First-principles data

r²SCAN+D3(BJ)-ATM predicts that Sr<sub>4</sub>SbCl<sub>5</sub> [No. 71] has an atomic volume of 32.2 Å³ per atom.